First-principles data

## SiO2 (amorphous, dried, strained and exposed Si, free OH: 1.4/nm²), O atom (in C5H7O2; bonded to C, and to Si of the surface; O-C 1.27 Å, O-surface Si 1.92 Å) of reacted acetylacetone (enol) (split into C5H7O2 (on Si) and H (on O)), surface coverage 0.69 nm⁻²
PBEsol ΔSCF on r2SCAN+rVV10 geometries results
remark: its lab check passed, but had no case like this; one small patch, and a learned potential made the glass; the surface is metastable, as it has a lower form; other products may be lower
binding energy E_b of the oxygen 1s level with respect to the vacuum level of the surface without adsorbates (calibrated to one measured line): 538.48 eV
O 1s CLS relative to the substrate component: 0.31 eV